Calculated properties

PET-MAD-S 1.6 (machine-learned potential) gives Ag replacing Au in AuZr (space group No. 123) (1 in 16) a substitution energy of 0.98 eV.

MACE-MPA-0 (machine-learned potential) predicts that neutral N in an interstitial position in AgAu2Ba8P (space group No. 10) (24-atom cell, from the pure elements) has a formation energy of -0.70 eV.

DFT-LDA predicts that a (010)-oriented Al4InPAs4 surface (space group No. 8) (4.0 Å film) (remark: doubtful: it includes the strain energy of another functional's geometry) has a surface energy of 0.73 J/m².

PET-OMat-S+D3(BJ) (machine-learned potential) predicts that In2Al2Ga4TeSe3S4 (space group No. 8) has a shear modulus (Hill average) of 19.24 GPa, a Young's modulus (Hill average) of 48.15 GPa, a highest zone-centre vibration of the computed cell of 410.4 cm⁻¹, an energy of mixing from Ga2AlInSe2S2 and Ga2AlInTe2S2 in the P3m1 structure of 1.947 meV/atom and a Poisson's ratio (Hill average) of 0.251.

r²SCAN gives the (100) surface of KLiCu2Cl4 (space group I222) (12.7 Å film) an ionization potential of 5.69 eV.

HSE predicts that a (0001)-oriented BeO surface (space group No. 176) (5.5 Å film) has a mean distance to the nearest neighbour of 1.537 Å, a distance between the film's outermost nuclei of 4.088 Å and a shortest distance between two atoms of 1.504 Å.

GGA-PBEsol gives Hf replacing Sc (next to 2 In and 10 Sc) in InSc7 (space group No. 225) (1 in 28) (remark: doubtful: the average over energy may be far from the value at the Fermi level itself, and can even change the other way) a density of states within about 0.4 eV of the Fermi level of 1.523 states/eV per atom.

r²SCAN predicts that Y5Ge4 (space group No. 12) has a density of states within about 0.4 eV of the Fermi level of 0.544 states/eV per atom.

SG4 predicts that the (0001) surface of Ba3SrPt3 (space group R-3) (12.0 Å film) has a density of states within about 0.2 eV of the Fermi level of 0.485 states/eV per atom.

MS2 gives Nb2W5Mo5 (space group C2/m) a density of states within about 0.4 eV of the Fermi level of 0.454 states/eV per atom.

r²SCAN predicts that CoCs2Se2F (space group No. 164) (remark: doubtful: a label or description may not fit the structure that was computed) has a mean electron effective mass of 0.78 electron masses.

BEEF-vdW predicts that a (001)-oriented In3Te surface (space group No. 62) (6.5 Å film) (remark: doubtful: it includes the strain energy of another functional's geometry) has a surface energy of 0.22 J/m².

PET-OMAD-S (machine-learned potential) gives AlGa3N2P2 (space group No. 160) a volume of 15.5 Å³ per atom.

AM05 predicts that neutral Li in an interstitial position in SnHfMg4O8 (space group No. 216) (28-atom cell) (remark: doubtful) has a net spin moment of the cell of 0.000 μB and a largest spin moment on one atom of 0.000 μB.

GGA-PBEsol gives the (0001) surface of In2Te (space group P-3m1) (11.0 Å film) a surface energy of 0.39 J/m².

r²SCAN gives a (10-10) surface slab of Au6Sr2Ba (about 7 Å thick ({11-20} on the underlying hexagonal axes)) (remark: doubtful) a work function of 3.45 eV.